First-principles data

compound & symmetry & case & theory & remark & result & measured \\
\hline
cubic YPt (2 1 1) surface & #221 & - & r2SCAN+rVV10 & - & workfunction 3.18 eV & - \\
hexagonal Li3PO4 & #186 & - & r2SCAN+rVV10 & - & calculated min. direct gap 6.34 eV & Li3PO4 (γ, Pnma): band gap 8.0 eV (single crystal) \\
rhombohedral Ba11Te3S6F4 & #166 & - & r2SCAN+rVV10 & - & average volume per atom 31.8 Å^3/atom & - \\
ZIF(Mg) with Br at ligand site 2 and F at sites 4 and 5 & - & - & our DFT code (rVV10) & - & refr. index 1.355; low-frequency dielectric constant 2.18; volumetric mass density 1.50 g/cc & - \\
CuGaS2 doped to 10^19 cm⁻³ with lithium and prepared at a growth temperature of 950 °C, a copper share of 1 and an anion share of 1 & - & - & VASP (PBEsol) & a lower limit & solid solubility as log10(atoms/cm³) 21.50 & - \\
monoclinic Ag3Mg2TaO6 & #12 & - & DFT-r2SCAN & - & ΔH_f -2.02 eV atom⁻¹ & - \\
orthorhombic Rb2PdAs2 & #63 & - & r2SCAN+rVV10 & - & average volume per atom 30.0 Å^3/atom & - \\
TiC-gated stack (high-k: 2.5 nm HfO2, IL: 0.7 nm SiO2) incorporating 2 N (O plane) and 4 Ga (contact plane) & - & - & PBEsol rigid separation & - & ideal work of adhesion 4.14 J m⁻² & - \\
monoclinic Rb2CaHf8N12 & #12 & - & DFT-HSE06 & - & calculated bandgap 2.93 eV & - \\
rhombohedral Ba2PrNbO6 & #148 & - & DFT-r2SCAN & - & mass per unit volume 6.25 g/cc; energy relative to competing phases -21 meV atom⁻¹ & Ba2PrNbO6 (Fm-3m): density 6.462 g/cm³ \\
orthorhombic LaSI & #61 & - & r2SCAN+rVV10 & - & net magnetization 0.00 μ_B/atom & - \\
As in GaN & - & - & VASP (PBE+U) & - & trap level above the valence band edge 0.2697 eV; log10 hole capture coefficient -6.29 cm³/s; peak temperature in the DLTS spectrum 128 K; PL energy 2.80 eV & - \\
triclinic CuRuTa2S4 & #2 & - & DFT-r2SCAN & - & net magnetization 0.00 μ_B/atom & - \\
Si: silicon with 3 As added and 2 Si removed, in charge state +2, structure 1c9b72 & - & - & DFT-r2SCAN & - & energy change from the start -0.90 eV & - \\
GaAs–GaP alloy (50% GaP) doped with Mg to 10^18.5 cm⁻³, grown at 1000 °C, anion share 0.78 and a hydrogen partial pressure of 10^−2 bar, with a post-growth anneal at 500 °C & - & - & VASP (PBEsol with hybrid band edges) & - & log10 p (cm^-3) 18.48; solid solubility as log10(atoms/cm³) 18.90; supersaturation Δμ -0.197 eV & - \\
tetragonal BaCu5S4 & #119 & - & DFT-r2SCAN & - & average volume per atom 17.3 Å^3/atom & - \\
CaSnO3 & R-3 & - & r2SCAN+rVV10 & - & CBM effective mass 0.39 m0 & - \\
tetragonal CaNi2Si2 (1 1 2) surface & #139 & NSP calculation & DFT-r2SCAN & - & specific surface energy 1.37 J m⁻² & - \\
Sr-doped Ga20In16N36 layer with a thickness of 10 nm & - & - & HSE06 with charge correction, with the valence edge from PBE+U shifted to HSE06 & - & trap level above the valence band edge 0.7887 eV & - \\
trigonal Li2CaO2 & #164 & - & DFT-r2SCAN & - & energy relative to competing phases 26 meV atom⁻¹ & - \\
tetragonal BaHf2Pd2 & #139 & NSP calculation & DFT-r2SCAN & - & mass per unit volume 10.34 g/cc; cohesive energy per atom 5.08 eV atom⁻¹; Fermi-level density of states 0.62 per eV per atom & - \\
CdTe–ZnTe alloy (50% ZnTe) doped with As to 10^18.35 cm⁻³ and grown at 950 °C at anion share 0.42 & - & - & VASP (PBEsol) & - & log10 p (cm^-3) 18.42; log10 of the compensating charge density in e/cm³ 14.32; solid solubility as log10(atoms/cm³) 19.95; supersaturation Δμ -0.671 eV & - \\
YNb2CN2 & P-3m1 & - & DFT-PBE & - & ΔH_f -1.11 eV atom⁻¹ & - \\
Tl2Sn2S3 & C2/c & - & r2SCAN+rVV10 & - & ΔH_f -0.49 eV atom⁻¹ & - \\
hexagonal CsTi3Bi5 (0001) surface & #191 & alternative termination & DFT-PBE & - & specific surface energy 0.20 J m⁻² & - \\
Rb3BN2 & I4/mmm & (101) surface & r2SCAN+rVV10 & - & specific surface energy 0.20 J m⁻² & - \\
tetragonal LiB2PS2 & #119 & - & G₀W₀@r2SCAN & - & smallest direct energy gap from single-shot GW with r²SCAN orbitals and eigenvalues 2.47 eV; ΔE_g (direct minus fundamental, G0W0 from r²SCAN) 0.00 eV & - \\
ZnTe (dopant: Li, doping density: 10^18/cm³, growth: 1000 °C at anion share 0.8) & - & - & VASP (PBEsol with hybrid band edges) & - & log10 p (cm^-3) 17.92; acceptor transition level relative to the VBM 0.0447 eV; solid solubility as log10(atoms/cm³) 21.08; supersaturation Δμ -0.711 eV & - \\
rhombohedral Cu7Zn4S8 & #160 & - & DFT-r2SCAN & - & average volume per atom 16.9 Å^3/atom & - \\
niobium-doped WS2 with a dopant concentration of 10^20.56 cm⁻³, annealed at 550 °C after growth at 900 °C, an anion share of 1 and a hydrogen partial pressure of 10^−4 bar & - & - & VASP (PBEsol) & hydrogen from H2 or its compound with the anion, whichever gives it the lower chemical potential & supersaturation Δμ -0.120 eV & - \\
orthorhombic CrAlGe & #43 & - & DFT-r2SCAN & - & net magnetization 0.00 μ_B/atom & CrAlGe (TiSi2 type, Fddd): saturation moment per atom 0.137 μB (5 K, spontaneous moment) \\
cubic In3TaSe4 & #217 & - & r2SCAN+rVV10 & - & net magnetization 0.00 μ_B/atom & - \\